## bare Re(0001), reaction N2H4 → NH2* + NH2* (dissociative adsorption), 1.05 nm² cell
r2SCAN+rVV10 results
TS bond length of the N–N bond that is cleaved: 1.87 Å
lower bound on the imaginary frequency of the transition state: 490 cm^-1